Computed values

Within r2SCAN meta-GGA, V64BC15 (#119) (spin-unpolarized) is found to have a volume of 11.8 Å³ per atom.